compound	symmetry	system	method	remark	result	experiment
OsSiTe	P21/c	(11-1) surface	r2SCAN+rVV10	-	surface energy γ 1.5 J/m2	-
ZrNbO3N	Pca21	-	HSEsol	-	cell volume per atom 11 Å³/atom	-
PrTiN2	Pmmn	double counting: following, bands: r2scan, kelvin: 600, wavelength: 5000	r2SCAN+DMFT at 600 K with no U on the anions, paramagnetic, from the conductivity under 0.5 eV	-	plasma energy ħω_p from σ1(ω) below 0.5 eV in dynamical mean-field theory 4.11 eV	-
Sc2NS	P63/mmc	-	DFT (r2SCAN)	-	heat of formation -2.1 eV/atom	-
ordered Na1.5Li0.5CN2	R-3	-	DFT (r2SCAN)	without LO-TO splitting	ω_max(Γ) 2064 cm⁻¹	-
SnSbSeSF	C2/m	start: r²SCAN	GW (G0W0@r2SCAN)	-	calculated band-gap energy 1.4 eV	-
LiHg2Cd4Ga	I4/mcm	(211) surface	DFT (r2SCAN)	-	surface energy γ 0.5 J/m2	-
Bi2O3	Pnma	-	r2SCANh	-	calculated smallest direct gap 3.07 eV; calculated Eg^SOC 2.78 eV; D_calc 9.30 g cm⁻³; formation energy ΔEcp relative to the most competing phases 56 meV per atom	Bi2O3 (P21/c): density = 9.33 g/cm³ (296.45 K); Bi2O3 (α): band gap = 2.85 eV (indirect); Bi2O3 (β, tetragonal, P-421c): band gap = 2.58 eV
rhombohedral Lu6MoO12	-	-	DFT (r2SCAN)	-	cell volume per atom 13 Å³/atom	-
(10-2)-oriented LiNiAsO4 surface	P2/c	-	r2SCAN+U	-	surface energy γ 0.6 J/m2	-
LuAl3S6	R3	-	DFT (r2SCAN)	-	modulus of rigidity 45 GPa; elastic modulus 115 GPa	-
K2NaSbSeS3	Pnma	-	a symmetry test for piezoelectricity	-	highest thin-film figure of merit for energy harvesting (e31,f²/ε) 0.0 GPa; piezoelectric d coefficient for hydrostatic loading 0.0 pC/N; largest shear piezoelectric strain constant 0.0 pC/N; maximum thickness-shear electromechanical coupling coefficient k² 0.0 %	-
LiAg3Si2O6	Pca21	temperature: 300	Boltzmann equation in r2SCAN+rVV10	-	r2SCAN BTE lattice thermal conductivity at 300 K, averaged over x, y and z 1.16 W/mK; smallest eigenvalue of the κL tensor at 300 K (r2SCAN-BTE) 0.96 W/mK; κL anisotropy (max/min) at 300 K from the r²SCAN phonon BTE 1.53; average frequency-normalised phonon broadening at 300 K from r2SCAN including dispersion interactions 5.2 %; coherence fraction κC/(κP + κC) at 300 K in vdW-corrected r2SCAN 49 %	-
CrWO4	C2/m	-	hybrid DFT (HSE06)	-	calculated band-gap energy 1.8 eV	-
Sc3Ti4N8	R-3m	(01-12) surface	DFT (r2SCAN)	-	surface energy γ 1.2 J/m2	-
TlCuSe4	P21/c	-	DD-r2SCANH with spin-orbit coupling	-	Eg^dir − Eg (DD-r2SCANH) 0.01 eV	-